Calculated properties

formula & symmetry & method & calculated VBM–CBM gap [eV] \\
\hline
Cu2AgBa2 & R-3m, #166 & HSE12 & 0.00 \\
In2AuNi2 & P3m1, #156 & SG4 & 0.00 \\